First-principles data

Task: estimate the DFT (r2SCAN) result for a F_O-V_O pair in monoclinic hafnium dioxide (No. 14) (on O bonded to 3 Hf at 2.08 Å on average and O bonded to 3 Hf at 2.08 Å on average, magnetization 1 μB per cell at charge +2 and 0 μB per cell at charge +1, not the lowest-energy form at charge +1) (remark: the pair isn't bound at some charges).
Answer: mass-weighted displacement ΔQ between charge states +2 and +1 3.34 amu^½ Å and largest shift in atomic position between the relaxed +2 and +1 charge states 0.16 Å